DFT results

With PBEsol ΔSCF on r2SCAN geometries, we obtain for gallium-site cadmium paired with gallium-site silicon in GaP (charge 0, atom: Cd with 4 P at 2.49 to 2.53 Å, part of the defect) (remark: such values missed their lab check, which had only other elements; one k-point can split like atoms by about 0.3 eV) a Cd 3d core-level shift with respect to Cd_Ga in the -1 charge state of 0.33 eV.
Calculations on cadmium-site sodium paired with a missing tellurium atom in CdTe (charge -1, atom: Cd with 1 Cd at 2.87 Å, 3 Te at 2.95 to 3.15 Å and 1 Na at 3.53 Å, 2.1 Å from the defect) with HSE06 ΔSCF on r2SCAN geometries (remark: such values missed their lab check, which had only other elements) yield a Cd 3d BE shift vs. pristine crystal of -0.37 eV.